Simulation summary

compound  symmetry  method  bulk modulus K [GPa]
KBaP  F-43m  PET-MAD-S 1.6 (machine-learned potential)  26
ZnPd  Pmmn  MACE-MPA-0 (machine-learned potential)  105
BiCu3  Pmmn  PET-OMat-S (machine-learned potential)  87
BaCoCu2  R-3m  r²SCAN  56